First-principles data

Q: What does r²SCAN give for Se on Si's site next to interstitial Cl in diamond cubic Si [Fd-3m] (net spin 0 μB at charge +1 and 1 μB at charge 0) (remark: it has rearranged away from the named sites; depends on the cell's size; such values missed their lab check)?
A: The emission width at 0 K (hole capture at charge 0) is 0.05 eV.

Task: estimate the DD-r²SCAN result for Zn_Al–v_N in 2H-AlN (net spin moment: 0 μB for charge 0, 1 μB for charge -1) (remark: such values missed their lab check).
Answer: emission width at 0 K (hole capture at charge -1) 0.54 eV